{"compound": "dimolybdenum trioxide", "space_group": "R-3c", "method": "Boltzmann equation in r2SCAN", "remark": "without scattering by electrons", "ratio of κ_L in the most conductive direction to that in the least conductive at 300 K (Boltzmann transport, r²SCAN)": 1.41, "minimum over directions of the lattice thermal conductivity κ_l at 300 K from r2SCAN Boltzmann transport [W/(m K)]": 34.46, "κ_l,avg at T = 300 K (r²SCAN) [W/(m K)]": 39.12}